Q: What does PBE0-D3(BJ)//ωB97X-D3(BJ) give for the formation of the BCl(NSi2H6)⁺/Cl⁻ ion pair in electron collisions with free BCl2(NSi2H6) molecules (remark: not checked against measurements)?
A: The 0 K thermochemical limit for the reaction is 7.81 eV.

Q: What does B2GP-PLYP-D3(BJ)//ωB97X-D3(BJ) give for the gas-phase dissociative electron attachment e⁻ + TiMeF → TiMe + F⁻ (remark: not checked against measurements)?
A: The 0 K thermochemical limit for the reaction is 3.06 eV.

Task: estimate the PBE0-D3(BJ)//ωB97X-D3(BJ) result for the gas-phase dissociative electron attachment e⁻ + GaMe(OH)2 → GaMe(OH)⁻ + OH (remark: not checked against measurements).
Answer: 0 K thermochemical limit for the reaction 3.07 eV

Task: estimate the PBE0-D3(BJ)//ωB97X-D3(BJ) result for the gas-phase dissociative ionization e⁻ + BH3(NHMe2) → BH3 + HNMe2⁺ + 2 e⁻ (remark: not checked against measurements).
Answer: 0 K thermochemical limit for the reaction 9.63 eV